First-principles data

TiN (space group Fm-3m), platinum diffusion via vacancies, occupying the N lattice site, associated with a missing N atom | PBEsol on r²SCAN geometries (remark: the same calculation in r2SCAN missed its lab check) | activation energy of diffusion at a fixed vacancy concentration 3.41 eV
NiAl (space group Pm-3m), gold diffusion via vacancies, occupying the Ni lattice site, associated with a missing Ni atom | r²SCAN (remark: this method missed its lab check; an upper bound) | activation energy of diffusion at a fixed vacancy concentration 2.67 eV
TaSi2 (space group P6222), W migration by the vacancy mechanism, on Ta's site, paired with a vacancy of Ta | optB86b-vdW on r²SCAN geometries (remark: the same calculation in r2SCAN missed its lab check; a lower path may be missing) | activation energy of diffusion at a fixed vacancy concentration 5.43 eV
TiAl3 (space group I4/mmm), nickel diffusion via vacancies, occupying the Al lattice site, associated with a missing Al atom | optB86b-vdW on r²SCAN geometries (remark: the same calculation in r2SCAN missed its lab check) | activation energy of diffusion at a fixed vacancy concentration 0.99 eV
CuAl2 (space group I4/mcm), W migration by the vacancy mechanism, on Al's site, paired with a vacancy of Al | RPBE on r²SCAN geometries (remark: the same calculation in r2SCAN missed its lab check) | activation energy of diffusion at a fixed vacancy concentration 0.88 eV
ZrN (space group Fm-3m), ruthenium diffusion via vacancies, occupying the N lattice site, associated with a missing N atom | RPBE on r²SCAN geometries (remark: the same calculation in r2SCAN missed its lab check) | activation energy of diffusion at a fixed vacancy concentration 2.81 eV
RuAl (space group Pm-3m), Zn migration by the vacancy mechanism, on Al's site, paired with a vacancy of Al | RPBE on r²SCAN geometries (remark: the same calculation in r2SCAN missed its lab check; a structure wasn't relaxed in its final electronic state; an upper bound; the vacancy wasn't relaxed in its final electronic state) | activation energy of diffusion at a fixed vacancy concentration 2.81 eV
WSi2 (space group I4/mmm), Ru migration by the vacancy mechanism, on W's site, paired with a vacancy of W | RPBE on r²SCAN geometries (remark: the same calculation in r2SCAN missed its lab check; may not be converged with the cell's size; an upper bound) | activation energy of diffusion at a fixed vacancy concentration 6.19 eV
TiSi2 (space group Fddd), aluminum diffusion via vacancies, Si-site substitutional–vacancy pair, vacancy also on the Si site, a shortest and c longest axis | RPBE on r²SCAN geometries (remark: the same calculation in r2SCAN missed its lab check) | activation energy of diffusion at a fixed vacancy concentration 0.65 eV
Al3Sc (space group Pm-3m), sodium diffusion via vacancies, occupying the Al lattice site, associated with a missing Al atom | r²SCAN (remark: this method missed its lab check) | activation energy of diffusion at a fixed vacancy concentration 1.07 eV
TaC (space group Fm-3m), tungsten diffusion via vacancies, occupying the Ta lattice site, associated with a missing Ta atom | optB86b-vdW on r²SCAN geometries (remark: the same calculation in r2SCAN missed its lab check) | activation energy of diffusion at a fixed vacancy concentration 4.99 eV